{"formula": "(010) Ba₂RuO₂Se₂ surface", "sg": "C2/m", "case": "4.0 Å film", "xc": "HSE12s", "maximum local spin moment [μ_B]": 1.301}